Simulation summary

When Li4AgAu3S4 (#12) is calculated with RS-DDH, the calculated E_g is 2.31 eV.
We ran r2SCAN on NbWAl (#63) and found that its volume per atom is 16.3 Å³/atom.
When InB5P4As2 (#156) is calculated with MS0, the volume per atom is 14.5 Å³/atom.
When MgY2Rh2 (#71) (pressurized to 3 GPa) is calculated with PBEsol, the volume per atom is 19.7 Å³/atom.
We ran PBEsol+DMFT on Ba2V3O9 (P21) and found that its calculated E_g is 0.85 eV.
We ran r2SCAN on Au2Al2SeS3 (#8) (remark: doubtful) and found that its orientationally averaged effective hole mass (harmonic average) is 0.615 m_e.
We ran r2SCAN on CsIBr2 (#166) and found that its formation energy is -1.28 eV per atom.
We ran HSE06 on Rb2LiInF6 (#225) and found that its lowest optical-branch frequency at the BZ center (negative for an imaginary mode) is 91.94 1/cm.
We ran vdW-DF3-opt2 on Cd4S2SeTe (I-42m) and found that its volume per atom is 28.6 Å³/atom.
We ran r2SCAN on SrMgC4 (#65) and found that its calculated E_g is 2.31 eV.
When TaSi (#62) (uniaxially strained by +0.5% along [001]) is calculated with SevenNet-0 (machine-learned potential), the elastic strain energy is 0.214 meV atom⁻¹ and the uniaxial stress (tension positive) is 0.887 GPa.
We ran rSCAN on SrAgGe3 (#107) and found that its density of electronic states g(E) within roughly 0.2 eV on either side of the Fermi level is 0.245 states/eV per atom.
When Sc2YAl2N5 (#160) ((0001) biaxial strain, ε = +1.5%) is calculated with HISS, the calculated smallest valence-to-conduction band gap at the same k-point is 2.934 eV, the elastic strain energy is 8.010 meV atom⁻¹ and the direction-averaged in-plane stress σ_ip (positive for tension) is 7.875 GPa.
We ran WC on γ-Si3N4 (#227) and found that its calculated smallest valence-to-conduction band gap at the same k-point is 3.390 eV. As measured, it has a band gap of 5.05 eV (γ, spinel).
We ran r2SCAN on SiTe2 (I-42d) (+1.6% uniaxial strain along [001], other dimensions held) and found that its calculated E_g is 1.41 eV.
We ran PBEsol on KLuSe2 (#164) (+2% biaxial strain in (10-10), no Poisson relaxation) and found that its elastic strain energy is 6.358 meV atom⁻¹ and its direction-averaged in-plane stress σ_ip (positive for tension) is 1.773 GPa.
When Ta3Mo2Co (#123) is calculated with PET-OMat-S (machine-learned potential), the formation energy is -0.16 eV per atom.
When YRu2P2 (#139) is calculated with LDA, the density of electronic states g(E) within roughly 0.2 eV on either side of the Fermi level is 0.389 states/eV per atom.
When Pb3Si5 (I-42m) is calculated with HSE06, the volume per atom is 26.7 Å³/atom.
When InNbF6 (#225) is calculated with PBEsol, the C44 is 0.51 GPa and the ν_H is 0.402.
When Mg2ZnHg3Se3Te3 (#8) is calculated with HSE06, the calculated E_g is 0.84 eV.
We ran SevenNet-l3i5 (machine-learned potential) on TiNbMoCo (F-43m) and found that its volume per atom is 15.2 Å³/atom.
We ran PBE0 on chalcopyrite ZnSnN2 and found that its calculated E_g is 1.82 eV.
When ScInAl2N4 (P2/m) is calculated with HSE06, the formation energy is -1.04 eV per atom.